Relaxed structures from a DFT study of InAlP2 (P-4m2) with C on 1.56% of the P sites (3.4×10²⁰ cm⁻³); ordered alloy, periodic array of neutral dopants, at the undoped r2SCAN lattice

They can include metastable forms, forms that only their symmetry keeps from distorting, and reference structures, such as a clean host or a free molecule. Many lattices were held, and may come from another functional.

A doped cell (32 Al, 1 C, 32 In and 63 P atoms), relaxed in r2SCAN on the undoped crystal's lattice:
128
Lattice="16.0655 0 0 0 16.0655 0 8.0328 8.0328 11.3876" pbc="T T T"
In 3.994 0.024 -0.001
In 8.033 0.007 0.001
In 12.071 0.024 -0.001
In 3.994 3.992 -0.001
In 8.033 4.009 0.001
In 12.071 3.992 -0.001
In 4.014 8.025 0.002
In 12.051 8.025 0.002
In 16.066 8.002 0.002
In 4.014 12.057 0.002
In 12.051 12.057 0.002
In 16.066 12.08 0.002
In 16.066 0.253 0.217
In 16.066 3.764 0.217
P 16.066 5.981 1.541
P 4.015 10.041 1.55
P 12.051 10.041 1.55
P 16.066 10.041 1.54
P 16.066 14.1 1.541
P 3.92 2.008 1.578
P 8.033 2.008 1.564
P 12.145 2.008 1.578
C 16.066 2.008 1.604
P 4.009 6.016 1.551
P 8.033 6.023 1.552
P 12.057 6.016 1.551
P 8.033 10.041 1.55
P 4.009 14.066 1.551
P 8.033 14.059 1.552
P 12.057 14.066 1.551
Al 14.365 2.008 2.669
Al 17.766 2.008 2.669
Al 5.977 2.008 2.832
Al 10.089 2.008 2.832
Al 6.018 6.025 2.842
Al 10.048 6.025 2.842
Al 6.023 10.041 2.846
Al 10.042 10.041 2.846
Al 14.061 10.041 2.845
Al 18.07 10.041 2.845
Al 6.018 14.057 2.842
Al 10.048 14.057 2.842
Al 14.074 6.017 2.851
Al 18.057 6.017 2.851
Al 14.074 14.065 2.851
Al 18.057 14.065 2.851
P 6.017 4.015 4.134
P 10.049 4.015 4.134
P 14.088 3.98 4.092
P 18.043 3.98 4.092
P 6.024 8.033 4.142
P 10.042 8.033 4.142
P 14.055 8.034 4.144
P 18.076 8.034 4.144
P 6.024 12.049 4.142
P 10.042 12.049 4.142
P 14.055 12.048 4.144
P 18.076 12.048 4.144
P 6.017 16.067 4.134
P 10.049 16.067 4.134
P 14.088 16.102 4.092
P 18.043 16.102 4.092
In 8.033 4.015 5.685
In 12.081 4.006 5.662
In 16.066 4.031 5.678
In 20.05 4.006 5.662
In 8.033 8.038 5.699
In 12.048 8.033 5.702
In 16.066 8.034 5.694
In 20.083 8.033 5.702
In 8.033 12.044 5.699
In 12.048 12.049 5.702
In 16.066 12.048 5.694
In 20.083 12.049 5.702
In 8.033 16.067 5.685
In 12.081 16.076 5.662
In 16.066 16.05 5.678
In 20.05 16.076 5.662
P 8.033 6.024 7.243
P 12.041 6.017 7.245
P 20.09 6.017 7.245
P 8.033 14.058 7.243
P 12.041 14.065 7.245
P 20.09 14.065 7.245
P 8.033 18.074 7.24
P 12.057 18.074 7.236
P 16.066 18.074 7.231
P 20.074 18.074 7.236
P 16.066 6.029 7.251
P 8.033 10.041 7.254
P 12.04 10.041 7.258
P 16.066 10.041 7.25
P 20.091 10.041 7.258
P 16.066 14.053 7.251
Al 14.051 6.028 8.54
Al 18.08 6.028 8.54
Al 14.054 10.041 8.544
Al 18.077 10.041 8.544
Al 14.051 14.054 8.54
Al 18.08 14.054 8.54
Al 6.022 18.074 8.533
Al 10.044 18.074 8.533
Al 14.063 18.074 8.535
Al 18.068 18.074 8.535
Al 10.027 6.046 8.564
Al 22.104 6.046 8.564
Al 10.035 10.041 8.573
Al 22.096 10.041 8.573
Al 10.027 14.036 8.564
Al 22.104 14.036 8.564
P 14.05 8.034 9.841
P 18.081 8.034 9.841
P 14.05 12.048 9.841
P 18.081 12.048 9.841
P 10.041 16.065 9.833
P 14.056 16.065 9.834
P 18.075 16.065 9.834
P 22.09 16.065 9.833
P 10.041 20.083 9.833
P 14.056 20.083 9.834
P 18.075 20.083 9.834
P 22.09 20.083 9.833
P 9.979 8.049 9.889
P 22.153 8.049 9.889
P 9.979 12.033 9.889
P 22.153 12.033 9.889
In 16.066 16.063 11.385
In 16.066 20.084 11.385
